TS of the ligand exchange Ni(CH2CHCH2)2(g) + Zn(C2H5)2(g) → Ni(CH2CHCH2)(C2H5)(g) + Zn(CH2CHCH2)(C2H5)(g), on the S = 0 spin surface | ωB97X-D3(BJ) | bond-breaking Ni···C distance 2.03 Å | Mayer bond index of the breaking Ni···C bond 1.28 | bond-breaking Zn···C distance 2.17 Å | Mayer bond index of the breaking Zn···C bond 0.49 | Ni···C separation in the nascent bond 2.15 Å | Mayer bond order of the developing nickel–carbon bond 0.50